Relaxed structures from a DFT study of interstitial H at the Sb core of the 30° Shockley partial in GaSb (F-43m)

They can include metastable forms and reference structures, such as a clean host or a free molecule. Learned potentials proposed many of the starting structures, and made any amorphous part.

The defect in the dipole's cell (Ga288HSb288, charge -1), relaxed in r2SCAN:
577
Lattice="23.1983 -21.2788 1.0439 21.9976 21.2788 -0.9209 0 0 17.3492" pbc="T T T"
Sb 13.522 10.179 -0.389
Ga 31.084 11.088 -0.313
Sb 18.605 6.632 -0.199
Sb 26.136 6.627 -0.164
Ga 21.115 7.509 -0.163
Ga 28.631 7.514 -0.222
Sb 21.092 10.166 -0.176
Sb 28.601 10.167 -0.226
Ga 23.599 11.049 -0.17
Ga 16.047 11.053 -0.249
Sb 16.073 13.717 -0.218
Ga 26.11 14.595 -0.165
Ga 18.665 3.975 -0.127
Ga 26.206 3.974 -0.107
Sb 23.606 13.706 -0.131
Ga 18.597 14.593 -0.142
Sb 18.661 17.25 -0.052
Sb 26.15 17.252 -0.083
Ga 23.837 0.432 0.049
Ga 21.183 18.149 -0.022
Sb 13.861 -0.478 0.122
Ga 16.336 0.44 0.058
Ga 14.008 -3.126 0.298
Ga 29.067 -3.098 0.263
Sb 31.696 -7.507 0.433
Sb 34.23 -3.88 0.433
Ga 11.565 -6.663 0.491
Ga 34.213 -6.566 0.534
Sb 11.531 -4.016 0.474
Sb 9.076 -7.556 0.641
Ga 6.656 -3.142 0.765
Ga 36.775 -3.039 0.93
Sb 6.826 -0.469 0.909
Ga 4.354 0.455 1.019
Sb 44.579 -0.463 1.195
Ga 42.11 0.445 1.256
Sb 4.591 3.111 1.304
Sb 36.935 -0.393 1.409
Ga 7.139 3.989 1.368
Sb 7.19 6.65 1.478
Ga 37.32 4.053 1.624
Sb 37.359 6.691 1.659
Ga 9.727 7.495 1.685
Sb 12.337 3.049 1.828
Sb 34.834 3.22 1.825
Ga 32.365 7.572 1.798
Sb 32.344 10.212 1.825
Ga 12.26 11.095 1.752
Ga 14.855 3.964 1.947
Sb 14.809 6.627 1.863
Sb 29.891 6.639 1.936
Sb 17.314 10.172 1.934
Ga 29.951 3.983 2.004
Sb 22.376 6.622 2.014
Ga 17.328 7.511 1.955
Ga 24.877 7.502 2.006
Sb 24.845 10.155 1.996
Ga 27.344 11.036 1.954
Ga 19.83 11.051 1.99
Sb 19.847 13.71 2.029
Sb 27.331 13.684 1.993
Ga 22.36 14.597 2.047
Sb 32.522 -0.438 2.129
Sb 19.942 3.088 2.063
Sb 27.467 3.088 2.064
Ga 22.443 3.968 2.075
Sb 22.415 17.255 2.136
Ga 24.926 18.156 2.111
Sb 25.136 -0.456 2.208
Ga 20.081 0.437 2.221
Ga 27.626 0.434 2.166
Sb 17.591 -0.451 2.251
Ga 12.656 0.441 2.284
Sb 20.265 -18.169 2.385
Ga 22.771 -17.27 2.352
Sb 22.838 -14.614 2.432
Ga 25.349 -13.728 2.445
Ga 22.834 -6.643 2.439
Sb 22.773 -3.989 2.367
Ga 17.742 -3.103 2.383
Ga 25.275 -3.109 2.372
Ga 17.853 -13.708 2.494
Sb 17.857 -11.059 2.518
Sb 25.373 -11.07 2.474
Ga 20.356 -10.178 2.473
Ga 27.89 -10.192 2.521
Sb 20.333 -7.525 2.453
Sb 27.882 -7.532 2.492
Ga 15.31 -6.654 2.526
Sb 15.26 -4.002 2.467
Sb 30.355 -3.983 2.475
Ga 32.864 -3.056 2.529
Ga 12.843 -10.184 2.638
Ga 30.396 -6.643 2.574
Sb 32.947 -11.102 2.684
Sb 12.816 -7.534 2.651
Sb 35.48 -7.504 2.74
Ga 10.317 -3.282 2.722
Ga 34.81 0.707 2.659
Ga 7.825 -6.721 2.841
Sb 7.824 -4.085 2.915
Ga 38.012 -6.656 2.983
Sb 10.337 -0.65 2.981
Sb 38.066 -3.994 3.073
Ga 7.962 0.484 3.132
Ga 40.616 -3.131 3.17
Sb 3.102 -0.453 3.189
Ga 0.615 0.447 3.268
Sb 40.883 -0.476 3.406
Ga 38.419 0.389 3.509
Sb 8.396 3.093 3.559
Sb 38.542 3.08 3.733
Ga 36.111 7.574 3.837
Ga 10.982 3.876 3.929
Sb 10.99 6.569 3.896
Ga 33.629 4.174 3.985
Sb 33.593 6.782 3.979
Ga 13.512 7.493 4.005
Sb 13.518 10.175 3.951
Ga 31.097 11.053 4.026
Sb 18.602 6.628 4.14
Ga 28.637 7.516 4.113
Sb 28.602 10.165 4.112
Ga 16.041 11.057 4.09
Sb 16.063 13.724 4.123
Sb 16.156 3.08 4.156
Sb 31.212 3.092 4.156
Ga 18.665 3.972 4.211
Ga 26.206 3.967 4.228
Sb 26.144 6.622 4.17
Ga 21.113 7.506 4.175
Sb 21.09 10.163 4.16
Ga 23.597 11.047 4.168
Sb 23.604 13.704 4.207
Ga 18.588 14.595 4.201
Ga 26.107 14.591 4.179
Ga 31.28 0.41 4.307
Sb 23.715 3.084 4.253
Sb 26.146 17.249 4.261
Sb 18.645 17.253 4.298
Ga 21.167 18.151 4.319
Sb 21.385 -0.452 4.381
Sb 28.812 -0.457 4.388
Ga 16.344 0.434 4.423
Ga 23.873 0.432 4.365
Sb 24.008 -18.166 4.512
Ga 26.533 -17.272 4.525
Sb 19.016 -3.991 4.549
Ga 21.507 -3.104 4.522
Sb 13.859 -0.469 4.527
Ga 19.025 -17.275 4.572
Sb 19.088 -14.617 4.643
Sb 26.603 -14.613 4.614
Ga 21.589 -13.728 4.608
Sb 21.605 -11.071 4.637
Ga 24.111 -10.187 4.638
Sb 24.094 -7.531 4.616
Ga 26.604 -6.655 4.645
Ga 19.075 -6.644 4.619
Sb 26.548 -3.999 4.564
Ga 14.012 -3.125 4.642
Ga 29.053 -3.102 4.606
Ga 29.128 -13.732 4.683
Sb 29.16 -11.066 4.705
Ga 16.606 -10.179 4.695
Sb 16.581 -7.532 4.679
H 10.659 -0.601 4.666
Sb 14.114 -11.068 4.776
Ga 31.686 -10.184 4.826
Sb 31.7 -7.506 4.769
Sb 34.246 -3.883 4.767
Ga 11.579 -6.708 4.869
Ga 34.22 -6.569 4.868
Sb 11.555 -4.065 4.901
Sb 9.083 -7.583 4.987
Ga 6.651 -3.14 5.126
Ga 36.815 -3.083 5.246
Ga 34.895 0.702 5.172
Sb 6.803 -0.47 5.306
Ga 4.336 0.453 5.388
Sb 44.531 -0.458 5.543
Ga 42.048 0.444 5.628
Sb 4.582 3.111 5.649
Sb 37.174 -0.464 5.692
Ga 7.125 3.99 5.727
Sb 7.186 6.65 5.821
Ga 37.346 4.06 5.912
Sb 37.367 6.696 5.979
Ga 9.724 7.494 6.027
Sb 34.875 3.199 6.074
Ga 12.257 11.095 6.091
Sb 12.317 3.008 6.183
Sb 14.799 6.608 6.203
Ga 32.357 7.573 6.185
Sb 32.345 10.207 6.19
Ga 14.843 3.937 6.287
Ga 29.941 3.983 6.303
Sb 22.381 6.623 6.349
Sb 29.884 6.637 6.277
Ga 17.32 7.499 6.292
Ga 24.882 7.502 6.338
Sb 17.309 10.162 6.268
Sb 24.846 10.155 6.332
Ga 19.827 11.041 6.326
Ga 27.345 11.034 6.293
Sb 27.333 13.683 6.334
Sb 32.746 -0.379 6.412
Sb 19.953 3.088 6.397
Sb 27.46 3.086 6.404
Ga 22.451 3.97 6.411
Sb 19.844 13.7 6.363
Ga 22.354 14.59 6.384
Ga 20.141 0.439 6.538
Ga 27.579 0.432 6.544
Sb 22.406 17.247 6.469
Ga 24.912 18.15 6.45
Sb 17.668 -0.46 6.563
Sb 25.104 -0.461 6.565
Sb 20.252 -18.168 6.727
Ga 22.762 -17.27 6.694
Sb 22.771 -3.992 6.704
Ga 17.764 -3.114 6.715
Ga 25.271 -3.112 6.71
Ga 12.578 0.393 6.738
Sb 22.833 -14.613 6.771
Ga 17.859 -13.707 6.824
Ga 25.346 -13.724 6.783
Sb 25.374 -11.065 6.811
Ga 20.357 -10.178 6.809
Sb 20.332 -7.526 6.79
Sb 27.89 -7.522 6.831
Ga 22.832 -6.645 6.776
Sb 15.284 -4.016 6.796
Sb 30.378 -3.96 6.808
Sb 17.86 -11.059 6.853
Ga 27.892 -10.184 6.863
Ga 15.33 -6.669 6.858
Ga 30.409 -6.626 6.908
Ga 32.892 -3.015 6.851
Sb 32.945 -11.103 7.023
Ga 12.863 -10.249 6.971
Sb 12.861 -7.619 6.977
Sb 35.473 -7.503 7.081
Ga 10.318 -3.261 7.139
Ga 7.828 -6.721 7.177
Ga 38.003 -6.652 7.333
Sb 7.824 -4.082 7.271
Sb 38.045 -3.988 7.438
Ga 40.588 -3.116 7.518
Sb 3.057 -0.458 7.521
Ga 7.951 0.459 7.538
Ga 0.597 0.455 7.586
Sb 10.311 -0.679 7.79
Sb 40.763 -0.451 7.787
Ga 38.279 0.486 7.938
Sb 8.393 3.079 7.905
Sb 38.509 3.146 8.084
Sb 10.988 6.57 8.235
Ga 36.121 7.539 8.179
Ga 10.98 3.88 8.274
Ga 33.642 4.005 8.298
Sb 33.63 6.66 8.305
Ga 13.511 7.493 8.341
Sb 13.518 10.173 8.286
Ga 16.043 11.048 8.425
Ga 31.082 11.069 8.365
Sb 16.174 3.08 8.491
Sb 31.176 3.117 8.484
Ga 18.675 3.977 8.544
Sb 18.608 6.632 8.475
Sb 26.136 6.623 8.51
Ga 21.118 7.509 8.511
Ga 28.63 7.505 8.453
Sb 21.09 10.164 8.499
Sb 28.599 10.155 8.451
Ga 23.597 11.046 8.506
Sb 16.068 13.713 8.456
Sb 23.598 13.702 8.545
Ga 18.591 14.591 8.532
Ga 26.1 14.59 8.517
Ga 31.403 0.474 8.555
Sb 23.716 3.083 8.593
Ga 26.207 3.971 8.567
Sb 18.65 17.248 8.621
Sb 26.128 17.244 8.6
Sb 21.375 -0.455 8.735
Sb 28.91 -0.449 8.688
Ga 16.462 0.44 8.726
Ga 23.853 0.43 8.719
Ga 21.169 18.149 8.652
Sb 24.005 -18.163 8.849
Sb 14.019 -0.491 8.812
Ga 19.019 -17.268 8.916
Ga 26.528 -17.265 8.867
Ga 21.583 -13.724 8.948
Sb 19.02 -3.998 8.891
Sb 26.555 -3.989 8.9
Ga 21.509 -3.107 8.862
Ga 29.065 -3.099 8.938
Sb 19.08 -14.61 8.984
Sb 26.6 -14.608 8.951
Ga 29.128 -13.738 9.03
Sb 21.604 -11.067 8.976
Sb 29.16 -11.07 9.046
Ga 16.604 -10.194 9.034
Ga 24.111 -10.183 8.976
Sb 16.584 -7.543 9.022
Sb 24.097 -7.526 8.954
Ga 19.075 -6.65 8.96
Ga 26.609 -6.647 8.982
Ga 14.041 -3.154 8.974
Sb 14.116 -11.1 9.128
Sb 31.694 -7.505 9.109
Sb 34.229 -3.878 9.108
Ga 31.684 -10.184 9.164
Ga 11.617 -6.829 9.174
Ga 34.212 -6.565 9.209
Sb 11.628 -4.218 9.186
Sb 9.084 -7.579 9.323
Ga 6.62 -3.125 9.463
Ga 36.776 -3.037 9.604
Sb 6.66 -0.453 9.651
Ga 4.22 0.471 9.735
Sb 44.552 -0.462 9.862
Ga 42.09 0.447 9.924
Sb 4.569 3.115 9.991
Sb 36.94 -0.391 10.083
Ga 7.135 3.965 10.081
Sb 7.186 6.633 10.165
Ga 37.32 4.054 10.303
Sb 37.358 6.691 10.342
Ga 9.721 7.491 10.368
Ga 12.257 11.093 10.426
Sb 12.365 3.03 10.505
Sb 34.834 3.219 10.502
Sb 14.815 6.627 10.535
Ga 32.364 7.562 10.473
Sb 32.348 10.198 10.501
Ga 14.87 3.964 10.621
Sb 29.89 6.632 10.612
Ga 17.331 7.512 10.629
Sb 17.314 10.172 10.608
Ga 27.347 11.04 10.627
Sb 19.953 3.09 10.736
Sb 27.465 3.086 10.74
Ga 22.451 3.972 10.748
Ga 29.949 3.978 10.68
Sb 22.381 6.625 10.688
Ga 24.882 7.506 10.68
Sb 24.849 10.158 10.67
Ga 19.829 11.05 10.665
Sb 19.841 13.708 10.704
Sb 27.341 13.69 10.665
Ga 22.351 14.593 10.724
Sb 10.367 -0.691 10.766
Sb 32.522 -0.437 10.806
Ga 27.623 0.432 10.845
Sb 22.396 17.249 10.811
Ga 24.9 18.151 10.79
Sb 17.669 -0.458 10.924
Sb 25.133 -0.456 10.89
Ga 12.75 0.42 10.939
Ga 20.137 0.441 10.896
Ga 22.761 -17.266 11.03
Sb 22.773 -3.989 11.045
Ga 25.275 -3.108 11.049
Sb 20.257 -18.167 11.06
Sb 22.832 -14.61 11.108
Ga 25.343 -13.724 11.122
Sb 25.37 -11.066 11.15
Ga 20.355 -10.178 11.15
Sb 20.332 -7.525 11.133
Ga 22.833 -6.643 11.116
Sb 15.294 -4.019 11.141
Ga 17.77 -3.112 11.056
Ga 17.852 -13.709 11.172
Sb 17.856 -11.06 11.198
Ga 27.887 -10.19 11.201
Sb 27.879 -7.53 11.17
Ga 15.331 -6.671 11.198
Sb 30.354 -3.981 11.151
Ga 32.863 -3.055 11.204
Ga 12.867 -10.254 11.32
Sb 12.866 -7.626 11.336
Ga 30.394 -6.641 11.25
Ga 10.364 -3.29 11.32
Ga 34.813 0.706 11.335
Sb 32.944 -11.105 11.36
Sb 35.478 -7.505 11.413
Ga 7.835 -6.7 11.512
Sb 7.848 -4.059 11.583
Ga 38.01 -6.657 11.658
Sb 38.064 -3.995 11.747
Ga 40.613 -3.13 11.846
Ga 8.088 0.402 11.773
Sb 3.004 -0.459 11.882
Ga 0.545 0.455 11.951
Sb 40.884 -0.476 12.087
Ga 38.42 0.389 12.188
Sb 8.448 3.036 12.232
Sb 38.54 3.08 12.413
Ga 36.114 7.57 12.53
Ga 11.015 3.87 12.608
Sb 11 6.564 12.565
Sb 13.52 10.178 12.623
Ga 33.629 4.173 12.662
Sb 33.593 6.781 12.657
Ga 13.517 7.498 12.676
Ga 31.097 11.057 12.695
Sb 16.169 3.086 12.829
Sb 31.212 3.092 12.833
Sb 18.608 6.633 12.813
Sb 26.144 6.623 12.846
Ga 21.117 7.51 12.848
Ga 28.637 7.517 12.787
Sb 21.093 10.166 12.835
Sb 28.603 10.166 12.785
Ga 23.599 11.049 12.842
Ga 16.043 11.059 12.764
Sb 16.063 13.726 12.798
Ga 26.107 14.596 12.847
Sb 23.714 3.085 12.93
Ga 18.673 3.977 12.883
Ga 26.205 3.968 12.904
Sb 23.605 13.705 12.879
Ga 18.588 14.595 12.878
Sb 26.151 17.251 12.923
Ga 31.28 0.41 12.985
Sb 18.643 17.253 12.975
Ga 21.164 18.151 12.999
Sb 28.811 -0.456 13.066
Sb 21.385 -0.45 13.08
Ga 16.388 0.439 13.055
Ga 23.872 0.433 13.052
Sb 23.996 -18.163 13.189
Ga 26.522 -17.263 13.209
Sb 19.017 -3.989 13.238
Sb 26.546 -3.997 13.241
Ga 21.508 -3.102 13.203
Sb 13.928 -0.468 13.155
Ga 19.021 -17.274 13.25
Sb 19.086 -14.616 13.322
Sb 26.597 -14.607 13.291
Ga 21.586 -13.726 13.287
Sb 21.602 -11.069 13.316
Ga 24.109 -10.185 13.316
Sb 24.092 -7.529 13.294
Ga 26.602 -6.651 13.322
Ga 19.075 -6.641 13.302
Ga 14.02 -3.126 13.29
Ga 29.052 -3.102 13.283
Ga 29.128 -13.74 13.367
Sb 29.161 -11.071 13.382
Ga 16.606 -10.178 13.378
Sb 16.582 -7.53 13.368
Sb 31.699 -7.506 13.443
Sb 34.246 -3.883 13.442
Sb 14.117 -11.073 13.485
Ga 31.685 -10.185 13.501
Ga 11.597 -6.726 13.489
Ga 34.22 -6.57 13.543
Sb 11.577 -4.096 13.506
Sb 9.093 -7.579 13.65
Ga 6.647 -3.113 13.785
Ga 34.898 0.7 13.849
Ga 36.816 -3.084 13.922
Sb 6.779 -0.449 13.95
Ga 4.315 0.453 14.017
Sb 44.518 -0.459 14.243
Ga 42.039 0.443 14.318
Sb 4.587 3.105 14.315
Sb 37.177 -0.466 14.37
Ga 7.152 3.943 14.393
Sb 7.196 6.619 14.489
Ga 37.346 4.059 14.595
Sb 37.368 6.696 14.669
Ga 9.727 7.489 14.695
Sb 10.23 -0.624 14.848
Sb 12.359 3.019 14.847
Sb 34.876 3.198 14.751
Ga 12.258 11.093 14.764
Sb 14.813 6.628 14.872
Ga 32.358 7.582 14.86
Sb 17.316 10.172 14.942
Sb 32.343 10.218 14.863
Ga 14.856 3.964 14.957
Ga 29.941 3.987 14.979
Sb 22.381 6.625 15.024
Sb 29.885 6.642 14.952
Ga 17.329 7.512 14.964
Ga 24.882 7.506 15.013
Sb 24.849 10.159 15.006
Ga 19.833 11.048 15.001
Ga 27.348 11.043 14.964
Sb 19.851 13.705 15.038
Sb 27.342 13.694 14.999
Sb 32.748 -0.38 15.087
Sb 19.947 3.091 15.075
Sb 27.46 3.088 15.08
Ga 22.448 3.97 15.088
Ga 22.361 14.594 15.057
Sb 22.418 17.251 15.142
Ga 24.927 18.153 15.116
Ga 20.105 0.44 15.229
Ga 27.578 0.434 15.224
Sb 25.101 -0.459 15.25
Sb 17.619 -0.449 15.258
Ga 12.58 0.382 15.282
Sb 20.249 -18.169 15.404
Ga 22.758 -17.269 15.372
Sb 22.832 -14.612 15.448
Sb 22.769 -3.99 15.386
Ga 17.747 -3.102 15.395
Ga 25.269 -3.11 15.389
Ga 17.859 -13.704 15.504
Ga 25.344 -13.723 15.461
Sb 17.858 -11.056 15.536
Sb 25.374 -11.064 15.487
Ga 20.355 -10.176 15.489
Ga 27.891 -10.182 15.535
Sb 20.33 -7.524 15.473
Sb 27.89 -7.52 15.504
Ga 15.315 -6.65 15.537
Ga 22.83 -6.643 15.456
Sb 15.264 -3.998 15.472
Sb 30.378 -3.96 15.482
Ga 32.892 -3.016 15.526
Ga 30.409 -6.626 15.583
Sb 32.946 -11.107 15.694
Ga 12.849 -10.198 15.661
Sb 12.829 -7.556 15.667
Ga 10.314 -3.108 15.655
Sb 35.474 -7.505 15.755
Ga 7.836 -6.697 15.836
Sb 7.858 -4.06 15.907
Ga 38.004 -6.653 16.009
Sb 38.046 -3.989 16.115
Ga 8.193 0.407 16.14
Ga 40.59 -3.118 16.196
Sb 3.097 -0.457 16.191
Ga 0.628 0.451 16.27
Sb 40.765 -0.454 16.476
Ga 38.28 0.481 16.62
Sb 8.428 3.054 16.578
Sb 38.512 3.14 16.762
Ga 10.99 3.89 16.921
Sb 10.999 6.578 16.902
Ga 36.114 7.562 16.858
Ga 33.643 4.01 16.972
Sb 33.628 6.667 16.98
Ga 13.518 7.501 17.012
Ga 31.406 0.477 17.229
Sb 16.157 3.087 17.165
Sb 31.177 3.12 17.158
Sb 23.713 3.085 17.269
Sb 21.351 -0.452 17.418
Sb 28.914 -0.448 17.362
Sb 24.014 -18.164 17.52
Ga 26.538 -17.269 17.533
Ga 21.497 -3.104 17.54
Ga 19.02 -17.27 17.593
Sb 26.606 -14.611 17.624
Ga 21.585 -13.725 17.625
Sb 24.1 -7.527 17.629
Ga 19.064 -6.643 17.638
Sb 19.004 -3.989 17.571
Sb 26.557 -3.989 17.575
Sb 19.083 -14.612 17.66
Ga 29.134 -13.74 17.686
Sb 21.607 -11.068 17.652
Sb 29.162 -11.072 17.713
Ga 16.597 -10.181 17.712
Ga 24.113 -10.183 17.652
Sb 16.569 -7.529 17.7
Ga 26.611 -6.646 17.656
Sb 14.102 -11.069 17.81
Ga 31.686 -10.186 17.835
